Simulation summary

With r2SCAN, we obtain for Na substituting for Hf in HfSiO4 (space group I41/amd) (1 in 6) a substitution energy of 13.84 eV. With LDA, we obtain for Br substituting for S (site 6 of 7) in Ag4CdGe2S7 (space group Cc) (1 in 14) (remark: doubtful: it includes the strain energy of another functional's geometry) a substitution energy of 0.39 eV. With PBEsol, we obtain for a lanthanum-on-barium substitution in Ba₂MgZn₃Si₄ (space group P-4m2, no. 115) (1 out of 8) a substitution energy of -0.79 eV. With PBEsol, we obtain for a tin-on-thallium substitution in Na₂AgTlF₆ (space group R3, no. 146) (1 out of 4) a substitution energy of -2.67 eV. Calculations on an arsenic-on-silicon substitution (next to 2 C) in Si₄C (space group I4₁/amd, no. 141) (1 out of 40) with r2SCAN yield a substitution energy of 0.83 eV. Calculations on a barium-on-lanthanum substitution in MgLa₂Si₂ (space group P4/mbm, no. 127) (1 out of 12) with PBEsol yield a substitution energy of 1.24 eV. Calculations on an iron-on-ruthenium substitution (site 2 of 2) in Mg₃RuO₆ (space group R-3, no. 148) (1 out of 4) with HSE06 (remark: doubtful: it includes the strain energy of another functional's geometry) yield a substitution energy of 0.11 eV. Calculations on an aluminum-on-mercury substitution (next to 1 S and 3 Se) in Cd₄Hg₂S₅Se (space group P3m1, no. 156) (1 out of 6) with LDA yield a substitution energy of -1.29 eV. Calculations on a tin-on-aluminum substitution (next to 10 Al and 3 Co) in Co₂Al₅ (space group P6₃/mmc, no. 194) (1 out of 20) with PET-OMat-S (machine-learned potential) yield a substitution energy of 1.14 eV. Calculations on a tin-on-bismuth substitution in CsLiTlBi (space group R3m, no. 160) (1 out of 8) with r2SCAN yield a substitution energy of 0.98 eV. With HSE06, we obtain for Ta substituting for Hf in HfZr2Cu (space group P4/mmm) (1 in 8) a substitution energy of 0.28 eV. With LDA, we obtain for a gallium-on-mercury substitution in Hg₄ZnSeTe₄ (space group I-4, no. 82) (1 out of 12) (remark: doubtful: it includes the strain energy of another functional's geometry) a substitution energy of 0.22 eV. Calculations on an indium-on-tin substitution (site 1 of 2) in Pb₂Sn₄S₃Se₃ (space group P2/m, no. 10) (1 out of 8) with LDA (remark: doubtful: it includes the strain energy of another functional's geometry) yield a substitution energy of 0.03 eV. With MACE-MPA-0+D3(BJ) (machine-learned potential), we obtain for a mercury-on-cadmium substitution in wurtzite-stannite Cu₂CdGeS₄ (1 out of 4) a substitution energy of 0.88 eV. With TM, we obtain for a calcium-on-titanium substitution in 1T-TiSe₂ (1 out of 9) (remark: doubtful: it includes the strain energy of another functional's geometry) a substitution energy of 1.28 eV. Calculations on a molybdenum-on-aluminum substitution (next to 3 C) in Al₆C₃N₂ (space group R-3m, no. 166) (1 out of 18) with PBEsol (remark: doubtful) yield a substitution energy of 2.73 eV. Calculations on S substituting for Te in Ag2Te2Se (space group P-1) (1 in 14) with r2SCAN yield a substitution energy of -0.06 eV. With HSE06, we obtain for a cadmium-on-zinc substitution in ZnIn₃AsTe₄ (space group P1, no. 1) (1 out of 4) (remark: doubtful: it includes the strain energy of another functional's geometry) a substitution energy of 0.10 eV. With r2SCAN, we obtain for Cr substituting for Al in NiAs-type AlP (space group P63/mmc) (1 in 18) a substitution energy of -0.22 eV. With PBEsol, we obtain for a sulfur-on-phosphorus substitution in Ga₄Al₂N₅P (space group Cm, no. 8) (1 out of 6) a substitution energy of -0.57 eV. With SevenNet-l3i5 (machine-learned potential), we obtain for a lead-on-silicon substitution in V₃Mn₄Si (space group R-3m, no. 166) (1 out of 4) a substitution energy of 3.72 eV. With PBEsol, we obtain for a lead-on-palladium substitution in PdNiGe (space group P4/nmm, no. 129) (1 out of 8) a substitution energy of 3.40 eV. Calculations on Mn substituting for Ta in TaSi2 (space group P3112) (1 in 9) with r2SCAN yield a substitution energy of 1.72 eV. With r2SCAN, we obtain for a nickel-on-rhodium substitution in Cr3Si-type Nb₃Rh (1 out of 8) a substitution energy of 1.05 eV.